Simulation summary

## non-crystalline Ga2O3, O atom (of a hydroxyl; neighbours Ga at 1.88 Å (which has 4 O), Ga at 1.94 Å (5 O); H at 0.976 Å; 0.98 Å from the defect) at interstitial H (charge +1; as a hydroxyl; nearest metals Ga at 2.4 Å, Ga at 2.5 Å, Ga at 3.0 Å, Ga at 3.1 Å and Ga at 3.2 Å)
LAK ΔSCF on r²SCAN geometries results
remark: a learned potential made the glass; without the cell's charged background, about 0.2 eV higher per unit of positive charge
EB(O 1s) − ⟨EB(O 1s, defect-free film)⟩: 2.08 eV

## baddeleyite (ZrO2), carbon-for-oxygen substitution complexed with a lanthanum-for-zirconium substitution, charge +3, on the O site with 3 Zr at 2.05 to 2.16 Å, atom: O with 1 C at 1.32 Å, 2 Zr at 2.30 to 2.32 Å and 1 La at 2.46 Å, 1.3 Å from the defect
r²SCAN ΔSCF results
remark: such values missed their lab check
O 1s BE shift referenced to the same crystallographic site in the pristine host: 3.41 eV
O 1s binding energy minus its site-averaged value in the defect-free lattice: 3.18 eV
initial-state component of the oxygen 1s XPS chemical shift, referenced to the same crystallographic site in the defect-free host: 2.88 eV
ΔEB(O 1s) due to final-state effects (vs. the same site in the pristine host): 0.53 eV

## amorphous Ga-Zn oxide (Ga:Zn = 2:1), O atom (neighbours Ga at 1.85 Å (which has 4 O), Ga at 1.87 Å (4 O), Ga at 1.97 Å (5 O)) (the higher in initial-state shift of 2 such), defect-free, quenched sample 3
LAK ΔSCF on r²SCAN geometries results
remark: not checked against measurements; a learned potential made the glass
EB(O 1s) − ⟨EB(O 1s, defect-free film)⟩: 0.74 eV

## a-InGaZnO (In:Ga:Zn = 4:2:3), O atom (neighbours In at 2.04 Å (which has 5 O), In at 2.07 Å (5 O), In at 2.13 Å (5 O); 3.8 Å from the defect) at an O vacancy with one H 2.2 Å away (charge -1; as H on metal; the missing O was bonded to 1 In, 1 Ga and 2 Zn; the metals nearest to the vacant site are Zn at 1.4 Å, Ga at 1.5 Å, Zn at 2.0 Å, In at 2.4 Å and Zn at 3.4 Å)
LAK ΔSCF on r²SCAN geometries results
remark: not checked against measurements; a learned potential made the glass; it may ionize in a larger cell; metals trap two of the electrons, and in HSE06 such forms are almost never as stable as charge +1; without the cell's charged background, about 0.2 eV higher per unit of positive charge
EB(O 1s) − ⟨EB(O 1s, defect-free film)⟩: -0.28 eV

## amorphous Ga-Zn oxide (Ga:Zn = 1:1), O atom (neighbours Ga at 1.80 Å (which has 4 O), Zn at 1.91 Å (4 O), Zn at 1.91 Å (4 O); 3.32 Å from the defect) at an O vacancy (charge +2; the missing O was bonded to 1 Ga and 2 Zn; nearest metals Zn at 2.5 Å, Zn at 2.5 Å, Ga at 2.8 Å, Ga at 3.1 Å and Ga at 3.4 Å)
LAK ΔSCF on r²SCAN geometries results
remark: not checked against measurements; a learned potential made the glass; includes a lasting rearrangement of the glass; without the cell's charged background, about 0.2 eV higher per unit of positive charge
EB(O 1s) − ⟨EB(O 1s, defect-free film)⟩: -0.29 eV

## amorphous In-Ga-O with In:Ga = 1:1, O atom (neighbours Ga at 1.86 Å (which has 4 O), Ga at 1.95 Å (6 O), In at 2.09 Å (6 O); 2.39 Å from the defect) at interstitial H (charge -1; as H on metal; nearest metals Ga at 1.5 Å, In at 2.0 Å, In at 2.8 Å, Ga at 3.1 Å and In at 3.5 Å)
HSE06 ΔSCF on r²SCAN geometries results
remark: not checked against measurements; a learned potential made the glass; usually not the lowest form at this charge; without the cell's charged background, about 0.2 eV higher per unit of positive charge
EB(O 1s) − ⟨EB(O 1s, defect-free film)⟩: -0.68 eV

## model structure 3 for the SiO2-on-Si(001) system, O atom (bonded to 2 Si at 1.62 to 1.63 Å with an angle of 143°; 4.3 Å from the defect's centre; 0.6 Å into the amorphous SiO2 from the interface) at a Si vacancy with added 2 H (charge 0; 3.4 Å into the Si from the interface) in a stack
HSE06 ΔSCF results
remark: atoms' shifts narrowly missed their lab check; one small model of the interface
O 1s core-level shift with respect to the mean binding energy in the interior of a-SiO2 without the defect: -0.87 eV

## o-Hf0.5Zr0.5O2(100)/a-SiO2 heterostructure, O atom (bonded to 2 Si at 1.61 to 1.62 Å with an angle of 132°; 2.2 Å from the defect's centre; 5.7 Å into the amorphous SiO2 from the other interface) at an O vacancy (charge 0; 5.8 Å into the amorphous SiO2 from the interface) in a stack
PBEsol ΔSCF on HSE06 geometries results
remark: atoms' shifts narrowly missed their lab check; one small model of the interface; the alloy is an ordered stand-in; includes this model's interface dipole
O 1s core-level shift from the average line within undefected orthorhombic-phase Hf0.5Zr0.5O2: 1.60 eV
initial-state (ground-state) contribution to the O 1s CLS vs. the mean line in pristine orthorhombic Hf0.5Zr0.5O2: 0.07 eV
final-state binding-energy shift ΔE_final of O 1s w.r.t. the interior average of defect-free o-phase Hf0.5Zr0.5O2: 1.53 eV

## a-HfO2 on a-InGa3Zn2O8, O atom (bonded to 1 Ga at 1.81 Å and 2 Zn at 1.92 to 1.93 Å; 5.3 Å from the defect's centre; 0.3 Å into the amorphous InGa3Zn2O8 from the interface) at an O vacancy (charge 0; 1.1 Å into the amorphous HfO2 from the interface) in a stack
PBEsol ΔSCF on HSE06 geometries results
remark: atoms' shifts narrowly missed their lab check; one small model of the interface
O 1s core-level shift with respect to the mean binding energy in the interior of a-InGa3Zn2O8 without the defect: -0.81 eV
initial-state O 1s CLS vs. the mean line of the defect-free a-InGa3Zn2O8 interior: -0.79 eV
O 1s binding energy shift arising from final-state effects, relative to the average line inside the amorphous InGa3Zn2O8 in the absence of the defect: -0.02 eV

## alpha-quartz GeO2 (P3_121, #152), fluorine-for-oxygen substitution complexed with a germanium monovacancy, charge -3, atom: O with 2 Ge at 1.75 to 1.90 Å, part of the defect
HSE06 ΔSCF on r²SCAN geometries results
remark: such values missed their lab check; an unsure alignment
ΔEB(O 1s) relative to the perfect crystal: -2.93 eV

## amorphous In-Ga-Zn oxide (In:Ga:Zn = 1:3:2), O atom (neighbours Zn at 1.93 Å (which has 5 O), Ga at 1.94 Å (3 O), Zn at 2.10 Å (4 O), Zn at 2.10 Å (4 O); 3.27 Å from the defect) at an O vacancy (charge 0; the missing O was bonded to 2 Ga and 2 Zn; nearest metals Zn at 1.5 Å, Ga at 1.5 Å, Zn at 2.3 Å, Ga at 2.3 Å and Ga at 3.5 Å)
HSE06 ΔSCF on r²SCAN geometries results
remark: not checked against measurements; a learned potential made the glass
EB(O 1s) − ⟨EB(O 1s, defect-free film)⟩: -0.44 eV

## amorphous In-Ga oxide (In:Ga = 2:1), O atom (of a hydroxyl; neighbours Ga at 2.00 Å (which has 5 O), In at 2.30 Å (6 O), In at 2.50 Å (5 O); H at 0.970 Å; 0.97 Å from the defect) at interstitial H (charge -1; as a hydroxyl; nearest metals Ga at 2.4 Å, In at 2.7 Å, In at 2.8 Å, Ga at 2.8 Å and In at 3.0 Å)
r²SCAN ΔSCF results
remark: a learned potential made the glass; it may ionize in a larger cell; metals trap two of the electrons, and in HSE06 such forms are almost never as stable as charge +1; without the cell's charged background, about 0.2 eV higher per unit of positive charge
EB(O 1s) − ⟨EB(O 1s, defect-free film)⟩: 1.46 eV